Computed values

Q: What does HSE12 give for Ga-site Hg (HgGa) in Ru-Pd-Ga-Al compound RuPdGaAl (space group Pmmm, No. 47) (1 out of 8)?
A: The density of states within about 0.4 eV of the Fermi level is 0.141 states/eV per atom.

Q: What does optB88-vdW give for Ta substituting for Hf in HfZrAsP (space group P-3m1) (1 in 8)?
A: The density of states within about 0.4 eV of the Fermi level is 0.284 states/eV per atom.

Task: estimate the r²SCAN+SOC result for Al-site Ag (AgAl) (site 4 of 4) in Mo-Al compound Mo3Al8 (space group C2/m, No. 12) (1 out of 24).
Answer: density of states within about 0.4 eV of the Fermi level 0.286 states/eV per atom

Q: What does SCAN give for a neutral P vacancy (VP) (3-fold site) in MnPdP (manganese palladium phosphide) (space group P31m, No. 157) (27-atom host supercell)?
A: The density of states within about 0.4 eV of the Fermi level is 0.560 states/eV per atom, the spin polarisation near the Fermi level is -22.52 %, the net spin moment of the cell is 28.61 μB and the largest spin moment on one atom is 3.726 μB.

Task: estimate the r²SCAN+SOC result for O-site S (SO) in rutile WO2 (space group P42/mnm, No. 136) (S doping level: 25%).
Answer: density of states within about 0.4 eV of the Fermi level 0.306 states/eV per atom

Task: estimate the optB86b-vdW result for Al-site In (In_{Al}) in V-Al-Sn compound V6AlSn (space group Pm-3, No. 200) (1 out of 4).
Answer: density of states within about 0.4 eV of the Fermi level 1.391 states/eV per atom

Task: estimate the HSE06 result for Sn-site Bi (BiSn) (4-fold site) in Sr-Zn-Ga-Sn compound Sr2Zn4GaSn3 (space group P-4m2, No. 115) (1 out of 12).
Answer: density of states within about 0.4 eV of the Fermi level 0.199 states/eV per atom

Q: What does LDA give for Al-site Zn (ZnAl) in Sr-Ta-Ir-Al compound SrTaIr2Al (space group I-4m2, No. 119) (1 out of 5)?
A: The density of states within about 0.4 eV of the Fermi level is 0.702 states/eV per atom.